First-principles data

| Crystal | Space group | System | Functional | Remark | Isotropic ²⁹Si hyperfine coupling a [MHz] | Axial ²⁹Si hyperfine coupling b (A∥ = a + 2b) [MHz] |
|---|---|---|---|---|---|---|
| diamond cubic Si | Fd-3m, cubic | nearest-neighbor V(Si)–B(Si) pair, charge -1, spin 1, about C3v symmetry, nucleus: Si with 4 Si at 2.36 to 2.37 Å, 3.99 Å from the atom with the most spin, mean of 6 alike | r2SCAN on HSE06 geometries | the isotropic part lacks core polarization | -14.5 | -2.00 |